Crystal & Symmetry & Case & Method & Remark & Result \\
\hline
Lu1 N8 O6 Si6 Y3 & Cm & - & r2SCAN meta-GGA & - & reciprocal of the direction-averaged inverse hole effective mass 1.512 m_0 \\
VFeBC & Pnma & - & DFT (PBE) & - & lattice parameter along the a axis 5.990 angstrom; b lattice parameter 2.755 angstrom; lattice parameter c 8.093 angstrom \\
HfNI & - & sheet, -1% biaxial strain in its plane & HSEsol & - & VBM depth below vacuum 5.45 eV \\
ErFe9Ge2 & I41/amd & - & DFT (PBE) & - & mean atomic volume 13.3 A^3/atom \\
hexagonal Ta$_5$Si$_3$ & P6$_3$/mcm & - & DFT (PBE) & doubtful: it includes the strain energy of another functional's geometry & total energy with respect to the Fmmm structure 113.1 meV per atom \\
intermetallic MnFePtCo & P4mm & - & MACE-MPA-0 (machine-learned potential) & - & incompressibility 183 GPa \\
Ce2NAs & P3m1 & - & PBE0 & - & theoretical band gap E$_g$ 1.74 eV \\
beta-quartz SiO$_2$ & - & +3% [0001] uniaxial strain & DFT (PBEsol) & doubtful & reciprocal of the direction-averaged inverse hole effective mass 2.232 m_0 \\